Computed values

When a (010) slab of Hf2Ti2CN (Cmmm) (7.6-Å-thick slab) is calculated with rev-vdW-DF2, the density of states within about 0.2 eV of the Fermi level is 1.006 states/eV per atom.

When a (001) slab of Ni2Cu3 (C2/m) (5.3-Å-thick slab) is calculated with PBEsol, the density of states within about 0.2 eV of the Fermi level is 1.072 states/eV per atom, the spin polarisation near the Fermi level is -52.33 % and the largest spin moment on one atom is 0.354 μB.

We ran PBEsol on a (010) slab of CoPtNi (Imm2) (3.6-Å-thick slab) and found that its density of states within about 0.2 eV of the Fermi level is 1.523 states/eV per atom, its spin polarisation near the Fermi level is -74.97 % and its largest spin moment on one atom is 2.022 μB.

We ran r2SCAN+D3(BJ)-ATM on a (110) slab of LaIrP (I4_1md) (5.8-Å-thick slab) and found that its density of states within about 0.2 eV of the Fermi level is 0.412 states/eV per atom.

When a (10-10) slab of ZrTi2N3 (P-3m1) (5.3-Å-thick slab) is calculated with r²SCAN (remark: doubtful: the average over energy may be far from the value at the Fermi level itself, and can even change the other way), the density of states within about 0.2 eV of the Fermi level is 0.395 states/eV per atom.

We ran PBE on the (10-10) surface of BaTaS3 (P63/mmc) (17.6 Å film) and found that its density of states within about 0.2 eV of the Fermi level is 0.297 states/eV per atom.

When a (110) slab of RuIrGeSi (P4mm) (4.1-Å-thick slab) is calculated with AM05, the density of states within about 0.2 eV of the Fermi level is 0.904 states/eV per atom.

We ran r²SCAN on a (10-10) slab of LiC6 (P6/mmm) (3.7-Å-thick slab) and found that its density of states within about 0.2 eV of the Fermi level is 0.165 states/eV per atom.